Simulation summary

When BaRu₂Si₂ [Fddd] is calculated with r2SCAN, the net spin moment is 0.00 μ_B/atom.
When W2O3 [R-3c] is calculated with r2SCAN+U, the net spin moment is 1.20 μ_B/atom.
We ran r2SCAN on Ni2PtSb [I4/mmm] (remark: the magnetic order is undecided) and found that its net spin moment is 0.00 μ_B/atom.
We ran r2SCAN+rVV10 on Sr₃PbTe₄ [Pm-3m] and found that its net spin moment is 0.00 μ_B/atom.
We ran r2SCAN+rVV10 on Rb₂Te₂ [P-62m] and found that its net spin moment is 0.00 μ_B/atom.
When Cs₂LaS₂ [R-3m] is calculated with vdW-DF3-opt2, the net spin moment is 0.00 μ_B/atom.
When Ni₃N [P6₃22] is calculated with r2SCAN, the net spin moment is 0.00 μ_B/atom.
When InBi₂ [P-3m1] is calculated with LDA, the net spin moment is 0.00 μ_B/atom.
When LiZnPSe₄ [I-4] is calculated with r2SCAN+rVV10, the net spin moment is 0.00 μ_B/atom.
When Hg₂In₄O₂SeS₄Cl₂ [Pm] is calculated with r2SCAN+rVV10, the net spin moment is 0.00 μ_B/atom.
When Li₂CuSb [P6₃/mmc] is calculated with r2SCAN, the net spin moment is 0.00 μ_B/atom.
When ScFe [Pm-3m] is calculated with r2SCAN, the net spin moment is 0.74 μ_B/atom.
When Mg₃Zr₄N₇ [I4/mmm] is calculated with r2SCAN+rVV10, the net spin moment is 0.00 μ_B/atom.
We ran r2SCAN+U on FeTiO₃ [P-1] and found that its net spin moment is 0.00 μ_B/atom.
When Cs₂TiO₃ [Cmce] is calculated with r2SCAN+U, the net spin moment is 0.00 μ_B/atom.
When Sc₃BN [P3m1] is calculated with r2SCAN, the net spin moment is 0.00 μ_B/atom.
We ran r2SCAN on Si₁₇C₁₈ [Cm] and found that its net spin moment is 0.00 μ_B/atom.
When Pt2Sn3Sb [Pn-3m] is calculated with r2SCAN, the net spin moment is 0.00 μ_B/atom.
When orthorhombic CaTiO3 [Pnma] is calculated with r2SCANh, the net spin moment is 0.00 μ_B/atom.
When Si₂O₃Se [Ima2] is calculated with r2SCAN+rVV10, the net spin moment is 0.00 μ_B/atom.
When HfMn₂Co₄Si [P4/mmm] is calculated with r2SCAN, the net spin moment is 1.26 μ_B/atom.
When Ti₃MoC₄ [R-3m] is calculated with r2SCAN, the net spin moment is 0.00 μ_B/atom.
When SrHf3C2N2 [R-3m] is calculated with r2SCAN, the net spin moment is 0.00 μ_B/atom.
We ran PBEsol on Nb₂ON₂F [Cmmm] and found that its net spin moment is 0.00 μ_B/atom.
We ran r2SCANh on CuAu-I GaAlAs₂ and found that its net spin moment is 0.00 μ_B/atom.
We ran r2SCAN+rVV10 on La₇Te₈ [Fm-3m] and found that its net spin moment is 0.00 μ_B/atom.
When Si₈C₇ [C222] is calculated with r2SCAN, the net spin moment is 0.00 μ_B/atom.
We ran r2SCAN on Pd₄ZnAl₃ [R3] and found that its net spin moment is 0.00 μ_B/atom.
We ran HSE06 on CdBeTeSe [R3m] and found that its net spin moment is 0.00 μ_B/atom.
We ran r2SCAN+U on W₅SbO₁₈(NO₂) [C2] and found that its net spin moment is 0.00 μ_B/atom.
We ran r2SCAN+rVV10 on Ra₆PdTe₃ [P-3m1] and found that its net spin moment is 0.00 μ_B/atom.
We ran r2SCAN on HfNbAs [Pnma] and found that its net spin moment is 0.00 μ_B/atom.